Calculated properties

crystal & space group & case & functional & remark & result \\
\hline
Cu2 Ir1 Pt2 & P2$_{1}$/m, #11 & - & GGA-PBEsol & - & bulk modulus 251 GPa \\
As11 Bi5 O23 & P1, #1 & neutral bismuth vacancy (VBi) & r2SCAN+rVV10 & - & change of the net moment by a vacancy 1 μB \\
Nb2 S4 Sb3 & P$\bar{1}$, #2 & - & r2SCAN+D4 & the magnetic order is undecided & largest atomic moment 0.36 μB; magnetisation 0.00 T; size of the spin polarisation at Fermi level 0.00 %; lead of parallel spins over the best other order -4 meV per magnetic atom \\
B1 La1 Ni4 & P6/mmm, #191 & (10$\bar{1}$2) slab, without spin polarization & r²SCAN & - & surface energy 1.75 J/m² \\
S2 Sc5 Se6 & P2$_{1}$, #4 & - & r²SCAN & - & density 4.03 g/cm³; energy above competing phases 96 meV/atom; cohesive energy 5.03 eV/atom; states at Fermi level 0.40 per eV per atom \\
Cu2 O7 Si3 & Cmc2$_{1}$, #36 & - & r2SCAN+U+rVV10 & - & theoretical band gap 2.63 eV \\
Hg2SbF6 & P-1 & - & r2SCAN+rVV10 & - & shear modulus 8 GPa; Young's modulus 21 GPa \\
In1 Sr4 & P2$_{1}$/c, #14 & - & r²SCAN & - & shear modulus 9 GPa; Young's modulus 23 GPa \\
B1 Fe2 O6 Rh1 & Pm, #6 & - & r2SCAN+U & - & density 5.08 g/cm³; energy above competing phases 47 meV/atom \\
Cu1 Ge1 Li1 Mg1 S4 & I$\bar{4}$, #82 & - & HSE06+D3 & - & volume 19.1 Å³ per atom \\
Ag1 Cd1 Li1 O4 Si1 & I$\bar{4}$, #82 & - & r2SCAN+rVV10 & - & bulk modulus 95 GPa \\
Al4 C3 N1 Sm1 & P2$_{1}$/m, #11 & - & r²SCAN & - & density 4.64 g/cm³; energy above competing phases 45 meV/atom \\